DFT results

Calculations on tetrakis(dimethylamido)hafnium adsorbed on a full inhibitor layer of imidazole (bound by imidazole + OH* → C3H3N2* + H2O; 3.3 per nm²), less one molecule per cell, on a-HfO2 slab with 6.7 surface OH per nm² (1.19 nm² cell, gas at 10 Pa) with transition-state theory on optB88-vdW//r²SCAN+rVV10 (remark: not checked against measurements; a better pose may have been missed; one patch of a glass that a learned potential made; with estimated vibrations) yield a log10 θeq of the intact molecule at 250 °C, neglecting reactions of -1.4.
Calculations on H2O adsorbed on a full inhibitor layer of 1,2,4-triazole (bound by triazole + NH2* → C2H2N3* + NH3; 3.4 per nm²) on amorphous Si3N4 surface with 4.3 NH2 nm⁻² and 4.3 NH nm⁻² (1.16 nm² cell, gas at 10 Pa) with transition-state theory on HSE06-D3(BJ)//r²SCAN+rVV10 (remark: r2SCAN+rVV10 missed its lab check on layers' densities and losses; one patch of a glass that a learned potential made; the slab has a lower form) yield a log10 θeq of the intact molecule at 250 °C, neglecting reactions of -6.3.
With transition-state theory on optB88-vdW//r²SCAN+rVV10, we obtain for tetrakis(dimethylamido)hafnium adsorbed on a full inhibitor layer of 1,3-diisopropylimidazol-2-ylidene (bound by IiPr → IiPr*; 1.3 per nm²) on Cu (111), bare (1.48 nm² cell, gas at 10 Pa) (remark: not checked against measurements; with estimated vibrations) a log10 θeq of the intact molecule at 250 °C, neglecting reactions of -5.1.
Calculations on dicarbonyl(cyclopentadienyl)cobalt adsorbed on a full inhibitor layer of acetic acid (bound by AcOH → C2H3O2* + ½ H2; 7.6 per nm²) on Ru (0001), bare (1.57 nm² cell, gas at 10 Pa) with transition-state theory on optB88-vdW//r²SCAN+rVV10 (remark: not checked against measurements; with estimated vibrations) yield a log10 θeq of the intact molecule at 250 °C, neglecting reactions of -8.6.
Calculations on dicobalt hexacarbonyl tert-butylacetylene adsorbed on a full inhibitor layer of (dimethylamino)trimethylsilane (bound by SiMe3(NMe2) + H* → SiC3H9* + C2H7N; 0.7 per nm²) on model SiOCH: methylated a-SiO2, 2.8 Si-CH3 nm⁻², 1.4 OH nm⁻² (1.45 nm² cell, gas at 10 Pa) with transition-state theory on ωB97M-V//r²SCAN+rVV10 (remark: not checked against measurements; its electronic state is in doubt; one patch of a glass that a learned potential made; the slab may have a lower form; with estimated vibrations) yield a log10 θeq of the intact molecule at 250 °C, neglecting reactions of -7.3.
Calculations on H2 adsorbed on a full inhibitor layer of 1-hexyne (bound by BuCCH → C6H9* + ½ H2; 5.6 per nm²) on bare TiN(100) (1.78 nm² cell, gas at 10 Pa) with transition-state theory on rev-vdW-DF2//r²SCAN+rVV10 (remark: r2SCAN+rVV10 missed its lab check on layers' densities and losses; may be too slow, as its settled product isn't used) yield a log10 θeq of the intact molecule at 250 °C, neglecting reactions of -7.8.
With transition-state theory on optB88-vdW//r²SCAN+rVV10, we obtain for MoCl5 adsorbed on bare β-Mo2N(001) (1.44 nm² cell, gas at 10 Pa) (remark: not checked against measurements; its electronic state is in doubt; r2SCAN+rVV10's magnetism here may be an artefact; the slab has a lower form) a log10 θeq of the intact molecule at 250 °C, neglecting reactions of 0.0.
Calculations on H2 adsorbed on a full inhibitor layer of aniline (bound by aniline + OH* → C6H6N* + H2O; 2.7 per nm²) on amorphous MoO3 slab with a surface OH density of 4.1 per nm², modeling the native oxide on molybdenum (1.46 nm² cell, gas at 10 Pa) with transition-state theory on optB88-vdW//r²SCAN+rVV10 (remark: r2SCAN+rVV10 missed its lab check on layers' densities and losses; one patch of a glass that a learned potential made) yield a log10 θeq of the intact molecule at 250 °C, neglecting reactions of -6.9.
With transition-state theory on rev-vdW-DF2//r²SCAN+rVV10, we obtain for HfI4 adsorbed on a full inhibitor layer of aniline (bound by aniline → C6H6N* + ½ H2; 2.7 per nm²), less one molecule per cell, on W (110), bare (1.48 nm² cell, gas at 10 Pa) (remark: not checked against measurements; with estimated vibrations) a log10 θeq of the intact molecule at 250 °C, neglecting reactions of 0.0.
With transition-state theory on rev-vdW-DF2//r²SCAN+rVV10, we obtain for tetrakis(dimethylamido)hafnium adsorbed on a full inhibitor layer of aniline (bound by aniline → C6H6N* + ½ H2; 3.9 per nm²), less one molecule per cell, on (2×1) oxygen-covered Mo(110) surface (½ ML in threefold sites) (1.82 nm² cell, gas at 10 Pa) (remark: not checked against measurements; with estimated vibrations) a log10 θeq of the intact molecule at 250 °C, neglecting reactions of -9.1.
With transition-state theory on optB88-vdW//r²SCAN+rVV10, we obtain for bis(acetylacetonato)dicarbonylruthenium adsorbed on amorphous Al2O3 with 7.2 OH per nm² (2.22 nm² cell, gas at 10 Pa) (remark: not checked against measurements; one patch of a glass that a learned potential made; the slab has a lower form) a log10 θeq of the intact molecule at 250 °C, neglecting reactions of -1.9.
With transition-state theory on rev-vdW-DF2//r²SCAN+rVV10, we obtain for HfCl4 adsorbed on a full inhibitor layer of pyridine (bound by pyridine → pyridine*; 1.9 per nm²) on model Ru native oxide: disordered RuO2 overlayer on Ru(0001), 3.8 OH per nm² (1.57 nm² cell, gas at 10 Pa) (remark: not checked against measurements; its electronic state is in doubt; one patch of a glass that a learned potential made; the reference layer relaxed to a lower form; with estimated vibrations) a log10 θeq of the intact molecule at 250 °C, neglecting reactions of 0.0.
Calculations on Mo(CO)6 adsorbed on Co(0001) surface with a full monolayer of hydrogen adsorbed at fcc sites (0.84 nm² cell, gas at 10 Pa) with transition-state theory on rev-vdW-DF2//r²SCAN+rVV10 (remark: not checked against measurements; another reaction may be faster) yield a log10 θeq of the intact molecule at 250 °C, neglecting reactions of -9.9.
Calculations on MoCl5 adsorbed on Cl-terminated Si(100)-(2×1), one Cl per surface dimer atom (1.18 nm² cell, gas at 10 Pa) with transition-state theory on HSE06-D3(BJ)//r²SCAN+rVV10 (remark: not checked against measurements) yield a log10 θeq of the intact molecule at 250 °C, neglecting reactions of -8.5.